DFT results

At the PBE+D3(BJ) level, B3 Ga1 N3 P1 (space group No. 156) shows a computed VBM–CBM gap of 0.38 eV. At the DFT (r2SCAN) level, WAl4 (space group Cm) shows a computed VBM–CBM gap of 0.00 eV. According to HSE06@PBE, ZrO2 (space group Pca21) (+1.5% uniaxial strain along [010]) has a computed VBM–CBM gap of 5.77 eV. Experimentally, unstrained ZrO2 (phase not stated) has a band gap of 5.6 eV (nominal reported gap). At the DFT (LDA) level, C1 Se6 Sn2 (space group No. 21) (under 1.5 GPa pressure) shows a computed VBM–CBM gap of 0.00 eV. According to HSE06@PBE, KNaSe (space group F-43m) (on the lattice of RbNaSe) has a computed VBM–CBM gap of 2.59 eV. At the GFN1-xTB (tight binding) level, ordered Sn0.2Si0.8C (space group No. 119) ((100) plane strained biaxially by -1.5%) shows a computed VBM–CBM gap of 1.76 eV. According to DFT-PBE, a sheet of VO2 (on the lattice of WO2) has a computed VBM–CBM gap of 0.00 eV. According to r2SCAN0, Ag1 Cr2 Cu1 O4 (space group No. 12) (shear strain of +6.75% between the [100] and [010] directions) (remark: doubtful: the k-points may have missed a band edge, or a crossing of bands) has a computed VBM–CBM gap of 4.18 eV.